When La substituting for Ca in Ca₂ZnO₃ (Cmc2₁) (in the growth that favours it most) is calculated with r2SCAN with HSE06 band edges, the energy of defect formation with the Fermi level at the gap centre is -0.16 eV.
When N on Se's site in ZnAl2Se4 (I-4) (in the growth that favours it most) is calculated with r2SCAN with HSE06 band edges, the energy of defect formation with the Fermi level at the gap centre is 2.06 eV.
When N substituting for Se in Cu₂CdSiTeSe₃ (Cm) (site 2a at 0.89 0 0.74, in the growth that favours it most) is calculated with r2SCAN with HSE06 band edges, the energy of defect formation with the Fermi level at the gap centre is 2.78 eV.
When Mg vacancy in MgZnSe2 (Pna21) (in the growth that favours it most) is calculated with r2SCAN+rVV10 with HSE06 band edges, the energy of defect formation with the Fermi level at the gap centre is 1.35 eV.
We ran r2SCAN with HSE06 band edges on F on O's site in NaBa3TaO6 (R-3c) (in the growth that favours it most) (remark: further charges may be stable) and found that its energy of defect formation with the Fermi level at the gap centre is -0.77 eV.
We ran r2SCAN with HSE06 band edges on a missing N atom in Hf₂N₂Se (P6₃/mmc) (in the growth that favours it most) (remark: further charges may be stable) and found that its energy of defect formation with the Fermi level at the gap centre is 0.11 eV.
We ran r2SCAN+rVV10 with HSE06 band edges on Ni substituting for Bi in tetradymite-type Bi₂TeSe₂ (in the growth that favours it most) (remark: further charges may be stable) and found that its energy of defect formation with the Fermi level at the gap centre is 0.88 eV.
When H vacancy in C7H7LiO4 (P21/c) (site 4e at 0.29 0.58 0.42, in equilibrium with the phases into which the crystal would decompose) is calculated with r2SCAN+rVV10 with HSE06 band edges, the energy of defect formation with the Fermi level at the gap centre is 1.89 eV.
We ran r2SCAN with HSE06 band edges on Li substituting for Ca in CaMgP₂O₇ (calcium magnesium pyrophosphate) (P1̄) (in the growth that favours it most) (remark: further charges may be stable) and found that its energy of defect formation with the Fermi level at the gap centre is -0.45 eV.
We ran r2SCAN with HSE06 band edges on S on Sn's site in KSnPS4 (P21/c) (in the growth that favours it most) (remark: further charges may be stable) and found that its energy of defect formation with the Fermi level at the gap centre is 0.57 eV.
We ran r2SCAN with HSE06 band edges on In on Zn's site in ZnGaAlO4 (Imma) (in the growth that favours it most) (remark: further charges may be stable) and found that its energy of defect formation with the Fermi level at the gap centre is -0.39 eV.
We ran r2SCAN with HSE06 band edges on a native Li interstitial in LiNb₃O₈ (lithium triniobate) (Cmcm) (in the growth that favours it most) (remark: further charges may be stable) and found that its energy of defect formation with the Fermi level at the gap centre is -1.23 eV.
We ran r2SCAN+rVV10 with HSE06 band edges on a missing As atom in MgIn₂SnAs₄ (I4̄2m) (in the growth that favours it most) (remark: further charges may be stable) and found that its energy of defect formation with the Fermi level at the gap centre is 1.96 eV.
When Sn on In's site in Ba2InSbSe5 (Cmc21) (in the growth that favours it most) is calculated with r2SCAN+rVV10 with HSE06 band edges (remark: further charges may be stable; By its imaginary polar vibration the perfect crystal would distort at 0 K, and these numbers are for the undistorted form), the energy of defect formation with the Fermi level at the gap centre is 0.09 eV.
When the H interstitial in ferroelectric lithium tantalate (in the growth that favours it most) is calculated with r2SCAN with HSE06 band edges, the energy of defect formation with the Fermi level at the gap centre is 0.18 eV.
We ran r2SCAN with HSE06 band edges on N substituting for O in Ti(SeO₃)₂ (P2₁/c) (site 4e at 0.26 0.16 0.17, in the growth that favours it most) (remark: further charges may be stable) and found that its energy of defect formation with the Fermi level at the gap centre is 4.04 eV.